DFT results

Within r2SCAN, Al in Fm-3m (under a constant hydrostatic tension of 2 GPa, in tension along [100], other stresses relaxed, stress and strain counted from the hydrostatic state) is found to have a relative change in volume ΔV/V0 under 15% tensile strain of 8.3 % and a relative change in volume ΔV/V0 under 17.5% tensile strain of 10.0 %.